DFT results

We ran DFT (r2SCAN) on a C atom occupying a N lattice site (C(N)) (site 3 of 8) in ordered In₀.₅Al₀.₅N [Pm, no. 6] (substitution level 1/16) and found that its cell parameter a is 7.824 Å, its unit cell dimension b is 3.321 Å, its c is 7.988 Å, its average distance from the dopant site to its 4 nearest neighbors is 2.065 Å and its relative variation of the volume per atom is 0.894 %.

When a W atom occupying a Si lattice site (W(Si)) in sinoite (disilicon dinitride oxide) (substitution level 1/24) is calculated with hybrid DFT (HSE06), the cell parameter a is 8.964 Å, the unit cell dimension b is 5.525 Å, the c is 4.877 Å, the average distance from the dopant site to its 4 nearest neighbors is 1.939 Å and the relative variation of the volume per atom is 1.581 %.

We ran DFT (r2SCAN) on a Ga atom occupying a Ge lattice site (Ga(Ge)) in V₆AlGe [Pm3̄, no. 200] (substitution level 1/4) and found that its cell parameter a is 4.762 Å, its average distance from the dopant site to its 12 nearest neighbors is 2.677 Å and its relative variation of the volume per atom is 0.182 %.

When SrAu₄In [F4̄3m, no. 216] is calculated with DFT (r2SCAN), the cell parameter a is 8.004 Å.

We ran DFT (r2SCAN) on GaAl₅P₃Sb₃ [Pmm2, no. 25] and found that its cell parameter a is 4.110 Å, its unit cell dimension b is 12.42 Å and its c is 5.766 Å.

We ran DFT (r2SCAN) on a Fe atom occupying a Zn lattice site (Fe(Zn)) in rock-salt zinc oxide [Fm3̄m, no. 225] (substitution level 1/16) and found that its cell parameter a is 4.277 Å and its relative variation of the volume per atom is 0.664 %.

Measurements on Sb2Se2Te (R-3m) find a = 4.12, c = 29.5 Å (hexagonal, single crystal, approximate, end of single-phase solid solution range). We ran r2SCAN+rVV10 on Sb₂Se₂Te [R3̄m, no. 166] and found that its cell parameter a is 4.116 Å and its c is 29.77 Å.

We ran DFT (r2SCAN) on Se substituting for As (site 3 of 6) in GaAl3B2As6 [P3m1] (1 in 24) and found that its cell parameter a is 3.820 Å, its c is 18.84 Å, its average distance from the dopant site to its 4 nearest neighbors is 2.497 Å and its relative variation of the volume per atom is 0.299 %.

Measurements on RhAsTe (pyrite type, Pa-3) find a density of 8.66 g/cm³ (298 K, X-ray density). We ran hybrid DFT (HSE06) on RhAsTe [Pca2₁, no. 29] and found that its cell parameter a is 6.154 Å, its unit cell dimension b is 6.166 Å, its c is 6.157 Å, its volumetric mass density is 8.683 g/cc, its average nearest-neighbor distance ⟨dNN⟩ is 2.517 Å and its minimum interatomic distance is 2.475 Å.

When a Sn atom occupying a Nb lattice site (Sn(Nb)) (site 2 of 2) in MgGeNb₂O₈ [Cm, no. 8] (substitution level 1/8) is calculated with DFT (r2SCAN), the cell parameter a is 12.46 Å, the unit cell dimension b is 3.831 Å, the c is 6.603 Å, the average distance from the dopant site to its 6 nearest neighbors is 2.047 Å and the relative variation of the volume per atom is 0.566 %.

We ran DFT (r2SCAN) on Ga₅Al₂Sb₇ [P1, no. 1] and found that its cell parameter a is 6.146 Å, its unit cell dimension b is 7.527 Å and its c is 9.712 Å.

When a Ta atom occupying a Zr lattice site (Ta(Zr)) in Zr₂Fe₂In [P4/mbm, no. 127] (substitution level 1/12) is calculated with DFT (r2SCAN), the cell parameter a is 7.219 Å, the c is 3.434 Å, the average distance from the dopant site to its 6 nearest neighbors is 2.661 Å and the relative variation of the volume per atom is -1.094 %.

When a Mo atom occupying a Ni lattice site (Mo(Ni)) in δ-Al₃Ni₂ [P3̄m1, no. 164] (substitution level 1/12) is calculated with DFT (r2SCAN), the cell parameter a is 4.041 Å, the c is 4.915 Å, the average distance from the dopant site to its 11 nearest neighbors is 2.612 Å and the relative variation of the volume per atom is 2.895 %.

We ran r2SCAN+D3(BJ) on HgAsP [P3m1, no. 156] and found that its cell parameter a is 3.410 Å and its c is 7.441 Å.

When a Si atom occupying an Al lattice site (Si(Al)) (site 1 of 2) in ordered Ga₀.₅Al₀.₅P [Pmm2, no. 25] (x_Si = 8.33%) is calculated with DFT (r2SCAN), the cell parameter a is 3.851 Å, the unit cell dimension b is 11.66 Å, the c is 5.419 Å, the average distance from the dopant site to its 4 nearest neighbors is 2.285 Å and the relative variation of the volume per atom is -0.664 %.

When a P atom occupying a Te lattice site (P(Te)) (site 2 of 2) in Cu₂CdSnSeTe₃ [Cm, no. 8] (x_P = 8.33%) is calculated with DFT (r2SCAN), the cell parameter a is 8.614 Å, the unit cell dimension b is 8.645 Å, the c is 7.391 Å, the average distance from the dopant site to its 4 nearest neighbors is 2.374 Å and the relative variation of the volume per atom is -2.305 %.

When a Zn atom occupying an Ag lattice site (Zn(Ag)) in Au₆AgSn₅ [Pm, no. 6] (substitution level 1/4) is calculated with DFT (r2SCAN), the cell parameter a is 4.208 Å, the unit cell dimension b is 5.665 Å, the c is 11.41 Å, the average distance from the dopant site to its 6 nearest neighbors is 2.714 Å and the relative variation of the volume per atom is -0.286 %.

We ran DFT-PBEsol on Rh substituting for Mn in MnGaGe [P4/nmm] (1 in 8) and found that its cell parameter a is 3.914 Å, its c is 5.717 Å, its average distance from the dopant site to its 12 nearest neighbors is 2.647 Å and its relative variation of the volume per atom is 1.301 %.

We ran DFT-PBEsol on a Co atom occupying a Ni lattice site (Co(Ni)) (site 3 of 5) in FePtNi₅ [R3m, no. 160] (x_Co = 20%) and found that its cell parameter a is 2.551 Å, its c is 42.65 Å, its average distance from the dopant site to its 12 nearest neighbors is 2.540 Å and its relative variation of the volume per atom is 0.078 %.

We ran DFT (r2SCAN) on MoPd9Ag2 [P4/mmm] and found that its cell parameter a is 3.933 Å and its c is 11.85 Å.

When YCu₃O₄ [Pm3̄n, no. 223] is calculated with DFT (r2SCAN), the cell parameter a is 5.591 Å.

When a Zn atom occupying an Au lattice site (Zn(Au)) (6-fold site) in Au₇CuIn₂Sb₂ [Fmmm, no. 69] (substitution level 1/14) is calculated with DFT-PBEsol, the cell parameter a is 5.535 Å, the unit cell dimension b is 5.587 Å, the c is 33.01 Å, the average distance from the dopant site to its 6 nearest neighbors is 2.753 Å and the relative variation of the volume per atom is -0.702 %.

We ran DFT (r2SCAN) on a Hf atom occupying a Ti lattice site (Hf(Ti)) (12-fold site) in Ti₆CuGa₂ [P6̄2m, no. 189] (substitution level 1/18) and found that its cell parameter a is 7.320 Å, its c is 3.153 Å, its average distance from the dopant site to its 12 nearest neighbors is 2.931 Å and its relative variation of the volume per atom is 1.238 %.

When a Hf atom occupying a Zr lattice site (Hf(Zr)) (site 1 of 2) in Ba₂Zr₃O₈ [C2/m, no. 12] (substitution level 1/6) is calculated with DFT (r2SCAN), the cell parameter a is 12.54 Å, the unit cell dimension b is 6.631 Å, the c is 5.544 Å, the average distance from the dopant site to its 6 nearest neighbors is 2.092 Å and the relative variation of the volume per atom is -0.266 %.

We ran DFT (r2SCAN) on MgSc₄In₃ [Pmma, no. 51] and found that its cell parameter a is 10.27 Å, its unit cell dimension b is 6.531 Å and its c is 5.327 Å.

We ran DFT (r2SCAN) on a Ge atom occupying an As lattice site (Ge(As)) (site 2 of 3) in In₆As₅Sb [P1̄, no. 2] (substitution level 1/10) and found that its cell parameter a is 4.046 Å, its unit cell dimension b is 7.074 Å, its c is 10.78 Å, its average distance from the dopant site to its 6 nearest neighbors is 2.860 Å and its relative variation of the volume per atom is 0.200 %.

We ran DFT (r2SCAN) on a Ti atom occupying a Nb lattice site (Ti(Nb)) in niobium digermanide (NbGe₂) [P6₄22, no. 181] (substitution level 1/9) and found that its cell parameter a is 4.972 Å, its c is 6.775 Å, its average distance from the dopant site to its 10 nearest neighbors is 2.787 Å and its relative variation of the volume per atom is -0.284 %.

When As substituting for Si (11-fold site) in Ni2Si [P-62m] (1 in 9) is calculated with DFT (r2SCAN), the cell parameter a is 6.308 Å, the c is 2.845 Å, the average distance from the dopant site to its 11 nearest neighbors is 2.511 Å and the relative variation of the volume per atom is 1.812 %.

We ran DFT-PBEsol on YRh₂NiB [P2/m, no. 10] and found that its cell parameter a is 3.957 Å, its unit cell dimension b is 4.152 Å and its c is 4.152 Å.

We ran DFT (r2SCAN) on Co substituting for Ni (9-fold site) in Hf2TiPt2Ni2As4 [Pm] (1 in 6) and found that its cell parameter a is 6.400 Å, its unit cell dimension b is 3.828 Å, its c is 7.384 Å, its average distance from the dopant site to its 9 nearest neighbors is 2.559 Å and its relative variation of the volume per atom is -0.211 %.

When a Sn atom occupying a Ga lattice site (Sn(Ga)) (site 2 of 4) in Ga₄Al₂AsSb₅ [P1, no. 1] (substitution level 1/12) is calculated with DFT (r2SCAN), the cell parameter a is 4.358 Å, the unit cell dimension b is 8.591 Å, the c is 9.621 Å, the average distance from the dopant site to its 4 nearest neighbors is 2.801 Å and the relative variation of the volume per atom is 1.737 %.

We ran DFT-PBEsol on a (100) film of LaIrGeN (about 10 Å thick (on the ordered crystal's own axes)) and found that its cell parameter a is 4.028 Å, its unit cell dimension b is 8.451 Å, its average nearest-neighbor distance ⟨dNN⟩ is 2.128 Å and its vertical height h between the lowest and highest atoms is 8.551 Å.